Crystal; Symmetry; Method; Result
Cs1 K1 S1 Se1; #156; r2SCAN meta-GGA; "shear modulus (VRH average) 7.98 GPa; isotropic Young's modulus in the Voigt–Reuss–Hill (VRH) scheme 20.55 GPa; c11 28.91 GPa; c12 16.23 GPa; c13 9.19 GPa; c33 21.80 GPa"
C4 Hf1 Zr4; #87; PET-MAD-S 1.6 (machine-learned potential); "shear modulus (VRH average) 130.1 GPa; isotropic Young's modulus in the Voigt–Reuss–Hill (VRH) scheme 310.0 GPa; c11 352.9 GPa; c12 69.08 GPa; c13 71.00 GPa; c33 380.4 GPa"
Ge1 Si1 Ti10; #12; PET-OMAD-S (machine-learned potential); "shear modulus (VRH average) 40.11 GPa; isotropic Young's modulus in the Voigt–Reuss–Hill (VRH) scheme 107.4 GPa; frequency of the highest optical mode at Γ in the computed cell 296.8 cm-1; mixing energy relative to Ti₅Si and Ti₅Ge in the Cmmm structure 0.873 meV per atom; Poisson's ratio ν_H in the Hill approximation 0.339; longitudinal acoustic velocity (polycrystalline average) 5.680 km s⁻¹"
Cs2AsPS6; Imm2; HSE06 hybrid DFT; "shear modulus (VRH average) 3.40 GPa; isotropic Young's modulus in the Voigt–Reuss–Hill (VRH) scheme 8.81 GPa; mixing energy relative to CsPS₃ and CsAsS₃ in the Immm structure 1.094 meV per atom; Poisson's ratio ν_H in the Hill approximation 0.296; longitudinal acoustic velocity (polycrystalline average) 2.056 km s⁻¹; aggregate shear-wave velocity V_S 1.106 km s⁻¹"
Pd7Au; Fm-3m; EAM (force field); "shear modulus (VRH average) 44.47 GPa; isotropic Young's modulus in the Voigt–Reuss–Hill (VRH) scheme 123.6 GPa; c11 220.9 GPa; c12 170.2 GPa; c44 64.82 GPa; Poisson's ratio ν_H in the Hill approximation 0.390"
GaAl2BN4; I-4; PET-MAD-S 1.6+D3(BJ) (machine-learned potential); "shear modulus (VRH average) 153.9 GPa; isotropic Young's modulus in the Voigt–Reuss–Hill (VRH) scheme 377.4 GPa; c11 366.1 GPa; c12 158.7 GPa; c13 168.1 GPa; c33 343.4 GPa"
Al2 Mg1 Pd1 Pt2 Zr3; #38; MACE-MPA-0 (machine-learned potential); "shear modulus (VRH average) 40.01 GPa; isotropic Young's modulus in the Voigt–Reuss–Hill (VRH) scheme 109.2 GPa; Poisson's ratio ν_H in the Hill approximation 0.364; longitudinal acoustic velocity (polycrystalline average) 4.684 km s⁻¹; aggregate shear-wave velocity V_S 2.165 km s⁻¹; Θ_D (elastic) 275.3 K"
Cs1 I5 Rb4; #71; GGA-PBEsol; "shear modulus (VRH average) 5.07 GPa; isotropic Young's modulus in the Voigt–Reuss–Hill (VRH) scheme 13.14 GPa; Poisson's ratio ν_H in the Hill approximation 0.297; longitudinal acoustic velocity (polycrystalline average) 2.181 km s⁻¹; aggregate shear-wave velocity V_S 1.173 km s⁻¹"